First-principles data

hexagonal MoWS2Te2 (space group P-6m2, No. 187), neutral H interstitial (H(i)), 24-atom cell | rVV10 | theoretical widest gap near the Fermi level 0.342 eV | theoretical gap between filled and empty levels 0.000 eV
half-Heusler NiTiSi(110) surface, 5.9 Å film | PBEsol | surface energy 2.62 J/m2
cubic NbO (space group Pm-3m, No. 221), neutral vacant O site (VO), 24-atom cell | PBEsol | density of states within about 0.4 eV of the Fermi level 0.405 states/eV per atom
orthorhombic VTiSi2(100) surface (space group Immm, No. 71), 6.8 Å film | PBE | work function 4.00 eV